We ran ωB97M-V/SMD//B3LYP-D4 on the aqueous cleavage of the Si-N bond of Si(NH2)F2-NH2 (a cluster model of silicon nitride) by OH⁻ (3 further explicit waters, etchant at 1 mol/L, associative path) (remark: this method missed its lab check) and found that its electronic energy of the reactant complex relative to the isolated reactants is -27.5 kJ/mol, its TS1 electronic energy relative to infinitely separated reactants (Si-O bond forming, H transferring) is -17.3 kJ/mol, its ΔEel (separated reactants → INT1 adduct) is -122.2 kJ/mol, its ΔE(TS2, H transfer) relative to separated reactants is -89.4 kJ/mol, its electronic energy of the addition intermediate Int2 relative to the separated-reactant asymptote is -100.0 kJ/mol and its relative electronic energy of TS3 (Si–N scission with H transfer, separated reactants = 0) is -78.1 kJ/mol.
We ran ωB97M-V/SMD//B3LYP-D4 on the oxidation of the Si-Ge bond in the SiGe cluster model SiH₂(OH)-Ge(SiH₃)₃ by aqueous peracetic acid (1 M etchant, +3 explicit H2O, multi-step oxidation) (remark: this method missed its lab check) and found that its electronic energy of the reactant complex relative to the isolated reactants is -43.9 kJ/mol, its TS1 electronic energy relative to infinitely separated reactants (Si-O bond forming, H transferring) is -1.5 kJ/mol, its electronic energy of the intermediate adduct with respect to the isolated reactants is -4.7 kJ/mol, its electronic energy of the second transition state relative to the separated reactants (Ge-O forms, Si-Ge breaks and O-O breaks) is 6.0 kJ/mol and its ΔEel(separated reactants → product complex) is -489.4 kJ/mol.
When the aqueous reaction of the HF₂⁻ anion with Zn(OH)(H₂O)₂-OSn(OH)₃ (a model cluster for oxides of In, Ga, Zn or Sn, including IGZO and ITO) that breaks the Zn-O bond (3 added explicit waters, c(etchant) = 1 mol/L, via initial addition of the new group to the metal) is calculated with ωB97M-V/SMD//B3LYP-D4 (remark: this method missed its lab check; includes the metal's uptake of water; the metal may hold too few waters; forms with a further bridge, which can be much lower, were left out), the electronic energy of the reactant complex relative to the isolated reactants is -177.3 kJ/mol, the ΔE_elec of TS1 (Zn-F formation) vs. separated reactants is -172.6 kJ/mol, the electronic energy of INT1 (scissile bond intact, new group other than water bound to the metal) relative to the isolated reactants is -189.7 kJ/mol, the second-transition-state electronic energy ΔE measured from the isolated reactants (Zn–F bond making) is -180.2 kJ/mol, the relative electronic energy of intermediate 2 with the bond uncleaved and a new ligand other than water at the metal center (separated reactants = 0) is -197.6 kJ/mol and the electronic energy of TS3 (Zn-O bond cleavage) relative to the separated reactants is -166.0 kJ/mol.
When aqueous-phase B–O bond scission by H2O, assisted by NH₃, in the B(OH)₂–OSi(OH)₃ cluster model of borosilicate glass (with 3 extra explicit water molecules and 1 M etchant, via an associative route) is calculated with ωB97M-V/SMD//B3LYP-D4 (remark: this method missed its lab check), the electronic energy of the reactant complex relative to the isolated reactants is -55.6 kJ/mol, the TS1 electronic energy relative to infinitely separated reactants (B-O bond forming, H transferring) is -27.6 kJ/mol, the electronic energy of the intermediate adduct with respect to the isolated reactants is -76.3 kJ/mol, the electronic energy of the second saddle point (B-O breaking) relative to the separated-reactant asymptote is -37.2 kJ/mol and the ΔEel(separated reactants → product complex) is -61.4 kJ/mol.
We ran ωB97M-V/SMD//B3LYP-D4 on the aqueous cleavage of the Si-N bond of Si(NH2)F2-NH2 (a cluster model of silicon nitride) by water (3 further explicit waters, in pure water, associative path) (remark: this method missed its lab check) and found that its electronic energy of the reactant complex relative to the isolated reactants is -24.8 kJ/mol, its ΔE_elec of TS1 (Si-O formation) vs. separated reactants is -17.2 kJ/mol, its ΔEel (separated reactants → INT1 adduct) is -29.2 kJ/mol, its ΔE(TS2, H transfer) relative to separated reactants is -7.9 kJ/mol, its electronic energy of the addition intermediate Int2 relative to the separated-reactant asymptote is -19.8 kJ/mol and its ΔE(TS3) vs. separated reactants (2 H transfers) is -8.1 kJ/mol.
We ran ωB97M-V/SMD//B3LYP-D4 on the Si-N cleavage reaction in silicon nitride wet etching by aqueous NH₂O⁻ (model cluster Si(NH₂)₂(OH)-NHSiH₃) (with 3 extra explicit water molecules and 1 M etchant, via an associative route) (remark: this method missed its lab check) and found that its electronic energy of the reactant complex relative to the isolated reactants is -74.7 kJ/mol, its ΔE_elec of TS1 (Si-O formation) vs. separated reactants is -33.0 kJ/mol, its ΔEel (separated reactants → INT1 adduct) is -69.1 kJ/mol, its ΔE(TS2, H transfer) relative to separated reactants is -16.5 kJ/mol, its electronic energy of the addition intermediate Int2 relative to the separated-reactant asymptote is -27.3 kJ/mol and its electronic energy of TS3 (Si-N bond cleavage) relative to the separated reactants is -25.2 kJ/mol.
We ran ωB97M-V/SMD//B3LYP-D4 on the Si-N cleavage reaction in silicon nitride wet etching by aqueous OH⁻ (model cluster Si(NH₂)₂F-NHSiH₃) (with 4 extra explicit water molecules and 1 M etchant, via an associative route) (remark: this method missed its lab check) and found that its electronic energy of the reactant complex relative to the isolated reactants is -43.4 kJ/mol, its ΔE_elec of TS1 (Si-O formation) vs. separated reactants is -12.2 kJ/mol, its ΔEel (separated reactants → INT1 adduct) is -97.5 kJ/mol, its ΔE(TS2, H transfer) relative to separated reactants is -54.1 kJ/mol, its electronic energy of the addition intermediate Int2 relative to the separated-reactant asymptote is -57.4 kJ/mol and its relative electronic energy of TS3 (Si–N scission with H transfer, separated reactants = 0) is -53.7 kJ/mol.
When the attack of OH⁻ on Si(OH)₃-CH(SiH₃)₂ (a cluster representing SiC or SiCO) with Si–C cleavage in water (with 3 extra explicit water molecules and 1 M etchant, via an associative route) is calculated with ωB97M-V/SMD//B3LYP-D4 (remark: this method missed its lab check), the electronic energy of the reactant complex relative to the isolated reactants is -86.9 kJ/mol, the ΔE_elec of TS1 (Si-O formation) vs. separated reactants is -33.5 kJ/mol, the electronic energy of the intermediate adduct with respect to the isolated reactants is -63.4 kJ/mol, the ΔE(TS2, Si–C cleavage + H transfer) vs. separated reactants is -11.8 kJ/mol and the ΔEel(separated reactants → product complex) is -152.9 kJ/mol.
We ran ωB97M-V/SMD//B3LYP-D4 on the oxidation of the In–As bond in the InAs cluster model In(OH)₂(H₂O)-AsH₂ by HO₂⁻ in water (1 M etchant, +3 explicit H2O, multi-step oxidation) (remark: this method missed its lab check; includes the metal's uptake of water; the metal may hold too few waters) and found that its electronic energy of the reactant complex relative to the isolated reactants is -107.4 kJ/mol, its electronic energy of the intermediate relative to the separated reactants (with the bond whole and no new group other than water on the metal after the oxidant has split) is -346.1 kJ/mol, its electronic energy of the second saddle point (In-As breaking) relative to the separated-reactant asymptote is -341.5 kJ/mol and its ΔEel(separated reactants → product complex) is -371.1 kJ/mol.
When the aqueous cleavage of the Si-N bond of Si(NH2)3-N(SiH3)2 (a cluster model of silicon nitride) by water (helped by H2PO4⁻) (3 further explicit waters, etchant at 1 mol/L, associative path) is calculated with ωB97M-V/SMD//B3LYP-D4 (remark: this method missed its lab check), the electronic energy of the reactant complex relative to the isolated reactants is -33.9 kJ/mol, the ΔE_elec of TS1 (Si-O formation) vs. separated reactants is -12.5 kJ/mol, the ΔEel (separated reactants → INT1 adduct) is -57.4 kJ/mol, the ΔE(TS2, H transfer) relative to separated reactants is -54.2 kJ/mol, the electronic energy of the addition intermediate Int2 relative to the separated-reactant asymptote is -73.7 kJ/mol and the TS3 electronic energy (H transfer, vs. free reactants) is -29.2 kJ/mol.
When the aqueous oxidation of the Ge-H bond of Ge(SiH3)2F-H (a cluster model of SiGe) by H2O2 (3 further explicit waters, etchant at 1 mol/L, multistep oxidation) is calculated with ωB97M-V/SMD//B3LYP-D4 (remark: this method missed its lab check), the electronic energy of the reactant complex relative to the isolated reactants is -31.9 kJ/mol, the electronic energy of TS1 (Ge–O bond formation and 2 H transfers) relative to the separated reactants is 18.8 kJ/mol, the electronic energy of the intermediate adduct with respect to the isolated reactants is 11.4 kJ/mol and the ΔEel(separated reactants → product complex) is -416.6 kJ/mol.
When wet-chemical scission of the titanium silicate model compound Ti(OH)₃–OSi(OH)₃ at its Ti–O bond by aqueous H₂O₂ along a pathway that conserves the O–O bond (3 added explicit waters, c(etchant) = 1 mol/L, via initial addition of the new group to the metal) is calculated with ωB97M-V/SMD//B3LYP-D4 (remark: this method missed its lab check; includes the metal's uptake of water; the metal may hold too few waters; forms with a further bridge, which can be much lower, were left out), the electronic energy of the reactant complex relative to the isolated reactants is -63.8 kJ/mol, the ΔE_elec of TS1 (Ti-O formation) vs. separated reactants is -27.1 kJ/mol, the electronic energy of the uncleaved intermediate with a new non-water group attached to the metal, relative to the sum of the isolated reactant energies is -36.2 kJ/mol, the electronic energy of the second saddle point (Ti-O breaking) relative to the separated-reactant asymptote is -29.5 kJ/mol and the ΔEel(separated reactants → product complex) is -72.9 kJ/mol.
When the aqueous cleavage of the Ta-O bond of TaO(OH)2-OTaO(OH)2 (a cluster model of Ta2O5) by oxalic acid (3 further explicit waters, etchant at 1 mol/L) is calculated with ωB97M-V/SMD//B3LYP-D4 (remark: this method missed its lab check; includes the metal's uptake of water; the metal may hold too few waters; forms with a further bridge, which can be much lower, were left out), the electronic energy of the reactant complex relative to the isolated reactants is -132.6 kJ/mol and the ΔEel(separated reactants → product complex) is -175.2 kJ/mol.
We ran ωB97M-V/SMD//B3LYP-D4 on the aqueous cleavage of the B-O bond of B(OH)2-OB(OH)2 (a cluster model of B2O3) by H3PO4 (3 further explicit waters, etchant at 1 mol/L, associative path) (remark: this method missed its lab check) and found that its electronic energy of the reactant complex relative to the isolated reactants is -40.0 kJ/mol, its ΔE_elec of TS1 (B-O formation) vs. separated reactants is -22.5 kJ/mol, its ΔEel (separated reactants → INT1 adduct) is -32.5 kJ/mol, its ΔE(TS2, H transfer) relative to separated reactants is -19.7 kJ/mol, its electronic energy of the addition intermediate Int2 relative to the separated-reactant asymptote is -24.0 kJ/mol and its electronic energy of TS3 (B-O bond cleavage) relative to the separated reactants is -21.9 kJ/mol.
We ran ωB97M-V/SMD//B3LYP-D4 on H₃PO₄-assisted hydrolysis of the Si–O bond in the SiO₂ cluster model Si(OSiH₃)F₂-OSiH₃ in aqueous solution (with 3 extra explicit water molecules and 1 M etchant, via an associative route) (remark: this method missed its lab check) and found that its electronic energy of the reactant complex relative to the isolated reactants is -47.7 kJ/mol, its ΔE_elec of TS1 (Si-O formation) vs. separated reactants is -24.5 kJ/mol, its ΔEel (separated reactants → INT1 adduct) is -33.1 kJ/mol, its ΔE(TS2, H transfer) relative to separated reactants is -19.0 kJ/mol, its electronic energy of the addition intermediate Int2 relative to the separated-reactant asymptote is -30.9 kJ/mol and its TS3 electronic energy (H transfer, vs. free reactants) is -11.6 kJ/mol.
When Zr–N bond scission by HCl(aq) in the Zr(OH)₃-NHZr(OH)₃ cluster model of an oxidized Zr nitride surface (1 M pre-complexed etchant, +3 explicit H2O, new metal-ligand bond forms first) is calculated with ωB97M-V/SMD//B3LYP-D4 (remark: this method missed its lab check; includes the metal's uptake of water; the metal may hold too few waters; forms with a further bridge, which can be much lower, were left out), the electronic energy of the reactant complex relative to the isolated reactants is -244.7 kJ/mol, the ΔE_elec of TS1 (Zr-Cl formation) vs. separated reactants is -215.7 kJ/mol, the electronic energy of the uncleaved intermediate with a new non-water group attached to the metal, relative to the sum of the isolated reactant energies is -252.3 kJ/mol and the ΔEel(separated reactants → product complex) is -290.4 kJ/mol.
We ran ωB97M-V/SMD//B3LYP-D4 on the aqueous cleavage of the Si-O bond of Si(CH2Cl)(OH)2-OSiH3 (a cluster model of a low-k film or a silane's monolayer) by HF (with 3 extra explicit water molecules and 1 M etchant, via an associative route) (remark: this method missed its lab check) and found that its electronic energy of the reactant complex relative to the isolated reactants is -37.8 kJ/mol, its electronic energy of TS1 (Si–F bond formation and 2 H transfers) relative to the separated reactants is -6.5 kJ/mol, its ΔEel (separated reactants → INT1 adduct) is -21.2 kJ/mol, its ΔE(TS2, H transfer) relative to separated reactants is -18.5 kJ/mol, its electronic energy of the addition intermediate Int2 relative to the separated-reactant asymptote is -23.5 kJ/mol and its electronic energy of TS3 (Si-O bond cleavage) relative to the separated reactants is -21.3 kJ/mol.
We ran ωB97M-V/SMD//B3LYP-D4 on the aqueous cleavage of the Ge-H bond of GeH(GeH3)2-H (a cluster model of germanium) by HF2⁻ (4 further explicit waters, etchant at 1 mol/L, direct path with no adduct) (remark: this method missed its lab check) and found that its electronic energy of the reactant complex relative to the isolated reactants is -25.0 kJ/mol, its electronic energy of the transition state relative to the separated reactants (Ge-F forms, Ge-H breaks and H transfer) is 86.6 kJ/mol and its ΔEel(separated reactants → product complex) is -13.8 kJ/mol.
When the aqueous cleavage of the Si-O bond of Si(OH)3-OSO2OH (a cluster model of SiO2 in sulfuric acid) by OH⁻ (with 3 extra explicit water molecules and 1 M etchant, via an associative route) is calculated with ωB97M-V/SMD//B3LYP-D4 (remark: this method missed its lab check), the electronic energy of the reactant complex relative to the isolated reactants is -213.2 kJ/mol, the ΔE_elec of TS1 (Si-O formation) vs. separated reactants is -184.0 kJ/mol, the electronic energy of the intermediate adduct with respect to the isolated reactants is -202.8 kJ/mol, the electronic energy of the second transition state (Si–O bond breaking with 2 hydrogen transfers) with respect to the isolated reactants is -183.3 kJ/mol and the ΔEel(separated reactants → product complex) is -229.1 kJ/mol.
We ran ωB97M-V/SMD//B3LYP-D4 on the attack of HF(aq) that breaks the Si–N bond of Si(NH₂)₂F-NHSiH₃ (a cluster representing silicon nitride) (with 6 extra explicit water molecules and 1 M etchant, via an associative route) (remark: this method missed its lab check) and found that its electronic energy of the reactant complex relative to the isolated reactants is -60.4 kJ/mol, its ΔE_elec of TS1 (Si-F formation) vs. separated reactants is -48.8 kJ/mol, its ΔEel (separated reactants → INT1 adduct) is -122.4 kJ/mol, its second-transition-state electronic energy ΔE measured from the isolated reactants (Si–O bond making) is -71.4 kJ/mol, its electronic energy of the addition intermediate Int2 relative to the separated-reactant asymptote is -86.8 kJ/mol and its TS3 electronic energy (H transfer, vs. free reactants) is -82.3 kJ/mol.
We ran ωB97M-V/SMD//B3LYP-D4 on Ge–O bond cleavage in GeCl(OH)₂-OGeH₃ (a cluster model of GeO₂) by HCl in aqueous solution (with 3 extra water molecules treated explicitly, 1 mol L⁻¹ preassembled etchant, via an associative pathway) (remark: this method missed its lab check) and found that its electronic energy of the reactant complex relative to the isolated reactants is -54.0 kJ/mol, its ΔE_elec of TS1 (Ge-Cl formation) vs. separated reactants is -33.1 kJ/mol, its ΔEel (separated reactants → INT1 adduct) is -41.7 kJ/mol, its ΔE(TS2, H transfer) relative to separated reactants is -35.2 kJ/mol, its electronic energy of the addition intermediate Int2 relative to the separated-reactant asymptote is -45.0 kJ/mol and its electronic energy of TS3 (Ge-O bond cleavage) relative to the separated reactants is -30.9 kJ/mol.
When the aqueous cleavage of the P-F bond of [PH(O)2-F]⁻ by acid hydrolysis with H3O⁺ (3 further explicit waters, etchant at 1 mol/L, associative path) is calculated with ωB97M-V/SMD//B3LYP-D4 (remark: this method missed its lab check; probably too high, as the hydronium must stay beside the bond), the electronic energy of the reactant complex relative to the isolated reactants is -58.6 kJ/mol, the TS1 electronic energy relative to infinitely separated reactants (P-O bond forming, H transferring) is 24.9 kJ/mol, the ΔEel (separated reactants → INT1 adduct) is 19.0 kJ/mol, the ΔE(TS2, H transfer) relative to separated reactants is 19.7 kJ/mol, the electronic energy of the addition intermediate Int2 relative to the separated-reactant asymptote is -13.8 kJ/mol and the electronic energy of the third transition state relative to the separated reactants (P-F breaks and 2 H transfers) is 5.9 kJ/mol.
When the aqueous cleavage of the Al-N bond of [Al(OH)3-NH2]⁻ (a cluster model of AlN in an alkali) by H2O2 (keeping its O-O bond) (3 added explicit waters, c(etchant) = 1 mol/L, via initial addition of the new group to the metal) is calculated with ωB97M-V/SMD//B3LYP-D4 (remark: this method missed its lab check; includes the metal's uptake of water; the metal may hold too few waters), the electronic energy of the reactant complex relative to the isolated reactants is -130.6 kJ/mol, the ΔE_elec of TS1 (Al-O formation) vs. separated reactants is -79.7 kJ/mol, the electronic energy of the uncleaved intermediate with a new non-water group attached to the metal, relative to the sum of the isolated reactant energies is -133.8 kJ/mol, the electronic energy of the second saddle point (Al-N breaking) relative to the separated-reactant asymptote is -104.3 kJ/mol and the ΔEel(separated reactants → product complex) is -122.1 kJ/mol.
When the aqueous cleavage of the Si-O bond of Si(OSi(OH)3)2F-OSi(OH)3 (a cluster model of SiO2) by water (3 further explicit waters, in pure water, associative path) is calculated with ωB97M-V/SMD//B3LYP-D4 (remark: this method missed its lab check), the electronic energy of the reactant complex relative to the isolated reactants is -66.0 kJ/mol, the ΔE_elec of TS1 (Si-O formation) vs. separated reactants is -15.0 kJ/mol, the ΔEel (separated reactants → INT1 adduct) is -19.6 kJ/mol, the ΔE(TS2, H transfer) relative to separated reactants is -4.9 kJ/mol, the electronic energy of the addition intermediate Int2 relative to the separated-reactant asymptote is -14.7 kJ/mol and the TS3 electronic energy (H transfer, vs. free reactants) is -6.6 kJ/mol.